First-principles data

Task: estimate the r2SCAN+rVV10 result for a bilayer of H-WSeTe (Se-W-Te from the bottom) on H-WSeTe (Te-W-Se from the bottom) in AbA CbC stacking (sites lettered from the bottom, anions in capitals) (remark: not checked against measurements).
Answer: E_VBM(Γ) − E_vac (top side) -4.308 eV, proportion of the valence-band-edge state localised in layer 1 from the bottom 50 %, proportion of the valence-band-edge state localised in layer 2 from the bottom 50 %, conduction band edge at K with respect to the vacuum level above the slab -3.305 eV, CBM weight on layer 1 from the bottom 50 % and CBM weight on layer 2 from the bottom 50 %

Task: estimate the PBEsol result for the band of the bend of SH bonded to Mo (one mode per cell) at the reacting site after the step O-MoOCl3* + H2S → O-MoOCl2(SH)* + HCl (earlier: MoOCl4 binds at O-H and loses Cl as HCl) on α-cristobalite SiO2(101) with 4.9 single silanols per nm² (1.6 nm² cell) (remark: such values missed their lab check in r2SCAN+rVV10; the product may have lower forms; less sure, as it couples to atoms that were held).
Answer: vibrational frequency in the harmonic approximation 739 cm^-1

Q: What does ωB97M-V/SMD//B3LYP-D4 give for wet-etch cleavage of the Si–Sb linkage in SiH2(OH)–SbH2 by NH2O⁻ in aqueous solution, a cluster model for antimony-doped silicon (3 further explicit waters, etchant at 1 mol/L, associative path) (remark: this method missed its lab check)?
A: The electronic energy change from the isolated reactants to the product complex is -130.8 kJ mol⁻¹.

Q: What does ωB97M-V/C-PCM//B3LYP-D4 give for the cleavage of the In–P bond by HF in water for the In(OH)2(H2O)-PH2 cluster model of InP (1 further explicit water, etchant at 1 mol/L, a path on which the metal first binds the new group) (remark: this method missed its lab check; includes the metal's uptake of water; the metal may hold too few waters)?
A: The ΔGPC relative to isolated reactants (T = 25 °C) is 3.6 kJ mol⁻¹.

Task: estimate the HSE06 result for the complex formed by Zr on the Y site and an O vacancy in cubic Y2O3 (charge 0, spin 1/2, on the Y site with 6 O at a mean 2.28 Å, about C1 symmetry, nucleus: Y with 5 O at 2.26 to 2.32 Å, 3.75 Å from the atom with the most spin) (remark: the isotropic part lacks core polarization).
Answer: ⁸⁹Y Fermi contact coupling a_iso -62.6 MHz and Y-89 axial HFCC b (A∥ = a_iso + 2b) -3.51 MHz

Task: estimate the r2SCAN on HSE06 geometries result for the complex formed by Mg on the Hf site and Mg on the Hf site in ferroelectric orthorhombic HfO2 (charge -1, spin 1/2, about C1 symmetry, nucleus: Hf with 7 O at 2.04 to 2.50 Å, 3.25 Å from the atom with the most spin) (remark: this charge is never the stable one; the electron may be partly the host's own).
Answer: spin-up minus spin-down electron count in the atom's Voronoi cell 0.004 electrons

Q: What does r2SCAN+rVV10 give for a TiC(110)/Pca2_1-Hf0.5Zr0.5O2(001)/TiC(110) heterostructure under short-circuit boundary conditions (8 cation planes thick, ordered alloy, rock-salt TiC strained to fit the film, single domain, polarization counted from cubic fluorite, planes counted from the interface that the polarization points away from) (remark: not checked against measurements; an electrode reconstructed; an interface reacted)?
A: The out-of-plane polar cation–anion displacement δz in cation plane 2 is 0.31 Å, the out-of-plane polar cation–anion displacement δz in cation plane 3 is 0.26 Å, the out-of-plane polar cation–anion displacement δz in cation plane 4 is 0.26 Å, the out-of-plane polar cation–anion displacement δz in cation plane 5 is 0.26 Å, the out-of-plane polar cation–anion displacement δz in cation plane 6 is 0.25 Å and the out-of-plane polar cation–anion displacement δz in cation plane 7 is 0.25 Å.

Q: What does DD-PBE0 on HSE06 geometries give for a substitutional W dopant in alpha-Ge (at the measured lattice, charge -1, spin 1/2, about D2d symmetry, nucleus: Ge with 4 Ge at 2.45 Å, 6.17 Å from the atom with the most spin, mean of 4 alike) (remark: the isotropic part lacks core polarization)?
A: The isotropic ⁷³Ge hyperfine constant is -1.41 MHz and the ⁷³Ge dipolar hyperfine constant T (A∥ = a_iso + 2T) is -0.21 MHz.